Calculated properties

compound	space group	system	experimental value	method	remark	result
Eu$_{2}$MnSi$_{2}$O$_{7}$	P$\bar{4}$2$_{1}$m	-	-	r²SCAN+U	-	enthalpy of formation -3.1 eV per atom
Cu$_{3}$GeO$_{2}$(PO$_{4}$)$_{2}$	P2$_{1}$/m	-	-	r2SCAN meta-GGA	-	energy above the convex hull 17 meV per atom; cohesive energy of the solid 4.85 eV per atom; density 4.47 g/cm^3
Li$_{2}$CuSb	F$\bar{4}$3m	-	-	r2SCAN meta-GGA	signs depend on the cell's orientation	d14 coefficient -9.4 pC/N
Ag$_{2}$CdGeTe$_{2}$Se$_{2}$	Fmm2	free holes	-	r²SCAN+SOC	The undoped crystal's own electrons and holes change the coefficient by 10 μV/K or more up to 10¹⁹ per cm³ at 300 K, up to 10²⁰ at 600 K and up to 10²⁰ at 900 K, and the second set's often at heavier doping and lower temperature too. Those values, of which some even have their sign reversed, hang on the gap, and on giving electrons and holes the same relaxation time. r2SCAN usually makes a gap too narrow. HSE06 gives these bands a gap of 0.41 eV	maximum PF/τ at room temperature with a Seebeck coefficient of at least 100 μV/K in magnitude 16 ×10¹⁰ W/(m K² s)
α-lithium aluminum hexafluoride	-	-	refractive index = 1.3714	r2SCAN meta-GGA	-	refractive index for polarisation parallel to the a-axis 1.385; n$_{b}$ 1.391; n (E ∥ c) 1.394
CoIn$_{2}$GeO$_{6}$	R3	-	-	HSE06 hybrid DFT	-	high-frequency dielectric constant 4.15; refractive index (RI) 2.04; birefringence δ 0.061; reflectivity below the band gap 0.117; electronic polarizability volume 13.6 Å³ per formula unit
orthorhombic BaNi$_{2}$P$_{4}$	-	-	-	r2SCAN meta-GGA	-	phonon free energy at 50 K 44 meV per atom; phonon free energy at 100 K 42 meV per atom; phonon free energy at 200 K 28 meV per atom; phonon free energy at 298 K 5 meV per atom; phonon free energy at 600 K -106 meV per atom; phonon free energy at 1000 K -311 meV per atom
sulvanite-type copper tantalum selenide	-	-	-	r2SCAN meta-GGA	signs depend on the cell's orientation	linear electrooptic coefficient r41 (ionic term) -0.13 pm/V
strontium disulfide	I4/mcm	free holes	-	r²SCAN+SOC	-	max. power factor/τ (T = 300 K) 4.5 ×10¹⁰ W/(m K² s); max. power factor/τ (T = 600 K) 13 ×10¹⁰ W/(m K² s); max. power factor/τ (T = 900 K) 26 ×10¹⁰ W/(m K² s)
Li4(OH)3Br	P21/m	-	-	r2SCAN meta-GGA	-	r.m.s. amplitude of vibration of hydrogen parallel to the a axis at 298 K 0.198 Å; rms displacement of H along the b axis at 298 K 0.209 Å; square root of the c-axis mean-square displacement (MSD) of H at 298 K 0.195 Å; r.m.s. amplitude of vibration of bromine parallel to the a axis at 298 K 0.168 Å; rms displacement of Br along the b axis at 298 K 0.151 Å; square root of the c-axis mean-square displacement (MSD) of Br at 298 K 0.132 Å
Ba$_{4}$OS$_{3}$	Pmm2	-	-	HSE06 hybrid DFT	-	high-frequency dielectric constant 4.16; refractive index (RI) 2.04; birefringence δ 0.005; reflectivity below the band gap 0.117; electronic polarizability volume 29.5 Å³ per formula unit
KCrS2	R-3m	at 300 K	-	r2SCAN meta-GGA	-	lattice contribution to the thermal conductivity 9.6 W/m-K; k$_{L}$ (no isotope scattering) 9.8 W/m-K; lattice thermal conductivity at a crystallite size of 100 nm 7.2 W/m-K; phononic thermal diffusivity 5.2 mm²/s; constant-volume volumetric heat capacity ρc_v 1.84 MJ/(m³ K); heat-capacity-weighted relative anharmonic linewidth (% of phonon frequency) 1.1
MgGa$_{2}$TeSe$_{3}$	P1	-	-	r²SCAN+rVV10 and r²SCAN	-	position of the strongest infrared absorption band 277 cm^-1; integrated IR intensity (strongest peak) 270 km/mol; sum of infrared (IR) band intensities 1593 km/mol; largest ω$_{LO}$ among the polar modes 307 cm^-1
cubic pyrochlore scandium digermanate	-	mobile electrons	-	r²SCAN+SOC	-	max. power factor/τ (T = 300 K) 23 ×10¹⁰ W/(m K² s); max. power factor/τ (T = 600 K) 30 ×10¹⁰ W/(m K² s); max. power factor/τ (T = 900 K) 32 ×10¹⁰ W/(m K² s)
SrVO$_{2}$(PO$_{4}$)	P2$_{1}$/c	-	-	r2SCAN meta-GGA	-	isochoric specific heat capacity (298 K) 0.577 kJ/(kg K)
Ca$_{3}$CrN$_{3}$	Cmcm	-	-	r2SCAN meta-GGA	-	enthalpy of formation -1.1 eV per atom